Calculated properties

| crystal | case | theory | remark | log10 of the prefactor of the reaction from the adsorbed state in s⁻¹ (250 °C) | log10 of the rate constant of the reaction from the adsorbed state in s⁻¹ (250 °C) |
|---|---|---|---|---|---|
| hydroxylated monoclinic HfO2(-111), with 2.3 terminal OH and 2.3 bridging OH per nm² | reaction O-H* + Ru(tmm)(CO)3 → O-Ru(CO)3(tmm·H)* (Ru(tmm)(CO)3 = tricarbonyl(trimethylenemethane)ruthenium), 1.31 nm² cell, gas at 10 Pa | transition-state theory on r2SCAN+rVV10 | this method missed its lab check on sticking probabilities; a lower path may exist; the adsorbed and transition states count from slightly different forms of the surface; the reference surface relaxed to a lower form; the surface rearranged as it relaxed; with estimated vibrations | 11.7 | -0.6 |